Simulation summary

InGaZnO4 in a low-density amorphous state at 5.53 g/cm³, In atom (bonded to 6 O at 2.12 to 2.24 Å), defect-free quenched configuration #3 by r2SCAN (remark: such values missed their lab check, which had only other elements; a learned potential made the glass) => ¹¹⁵In NQCC (C_Q) -120 MHz, asymmetry parameter η of the electric field gradient tensor 0.70